[B3LYP-D4/C-PCM] TS2 (InCl2(H2O)-OIn(OH)2(H2O) + HCl, In–O cleavage, In2O3 cluster model, aq.), 3 further explicit waters, etchant at 1 mol/L, its parts already together, a path on which the metal first binds the new group; at this point: In-O breaks: In–O_LG distance (LG: leaving group) = 3.097 Å, imag. freq. (abs. value) = 79 cm-1
[B3LYP-D4/C-PCM] third saddle point along the aqueous H2O2-mediated In-O bond breaking of InCl2(H2O)-OIn(OH)2(H2O) (cluster model for In2O3), with H2O2 keeping its O-O bond, 3 further explicit waters, etchant at 1 mol/L, a path on which the metal first binds the new group; at this point: In-O breaks: In–O_LG distance (LG: leaving group) = 3.036 Å, imag. freq. (abs. value) = 84 cm-1